DFT results

r2SCAN+rVV10 with HSE06 band edges run on ThP (100)/PbCl₂ (100) contact (remark: this method failed a lab check: a barrier's change between two metals on one substrate) finished: n-type Schottky barrier height = 0.51 eV
r2SCAN+rVV10 with HSE06 band edges run on PtAl (110)/IrSb₃ (110) contact (remark: this method failed a lab check: a barrier's change between two metals on one substrate) finished: n-type Schottky barrier height = 0.87 eV, p-type Schottky barrier height = -0.17 eV
r2SCAN+rVV10 with HSE06 band edges run on 1L-phosphorene in contact with 1T-TaSe₂ (remark: this method failed a lab check: a barrier's change between two contacts, against spectra) finished: n-type Schottky barrier height = 1.189 eV, p-type Schottky barrier height = 0.328 eV
r2SCAN+rVV10 with HSE06 band edges run on Pt(001) on LiTaO3(11−20) (lithium niobate structure) finished: n-type Schottky barrier height = 2.01 eV
r2SCAN with hybrid band edges run on interface between amorphous Sr₀.₈Hf₀.₂O₁.₂ and 4H-SiC (remark: a learned potential made the glass; this method failed a lab check: barrier for electrons) finished: electron barrier height = -0.136 eV
r2SCAN+rVV10 with HSE06 band edges run on 1L-Bi₂Se₃ in contact with PtTe (remark: this method failed a lab check: a barrier's change between two contacts, against spectra) finished: n-type Schottky barrier height = -0.571 eV
r2SCAN with hybrid band edges run on interface between amorphous Ti₀.₇Ta₀.₃O₁.₅₆N₀.₃₉ and 4H-SiC (remark: a learned potential made the glass; this method failed a lab check: barrier for electrons) finished: electron barrier height = -0.422 eV
r2SCAN+rVV10 with HSE06 band edges run on Pm-3m TmIn3(100) on I-43d Bi4Si3O12(100) (remark: this method failed a lab check: a barrier's change between two metals on one substrate; 4f levels left out) finished: n-type Schottky barrier height = 2.11 eV
r2SCAN+rVV10 with HSE06 band edges run on 1L-PbI₂ in contact with graphite (remark: this method failed a lab check: a barrier's change between two contacts, against spectra) finished: n-type Schottky barrier height = 0.092 eV
r2SCAN with hybrid band edges run on interface between amorphous Al₀.₉Y₀.₁O₀.₉₁N₀.₃₉ and 4H-SiC (remark: a learned potential made the glass; this method failed a lab check: barrier for electrons) finished: electron barrier height = 0.466 eV
r2SCAN with HSE06 band edges run on CuTe on top of GaAs (001) (remark: this method failed its lab check) finished: n-type Schottky barrier height = 0.47 eV, p-type Schottky barrier height = 0.75 eV
r2SCAN+rVV10 with HSE06 band edges run on 1L-BiOCl in contact with Bi (011̄2) (remark: this method failed a lab check: a barrier's change between two contacts, against spectra) finished: n-type Schottky barrier height = -0.331 eV